Computed values

At the rMS-RPBEl level, a neutral carbon self-interstitial in TaTi3C4 (tantalum titanium carbide) (Pm-3m, #221) (32-atom cell, from the pure elements) (remark: doubtful: it includes the strain energy of another functional's geometry) shows a formation enthalpy of 4.24 eV.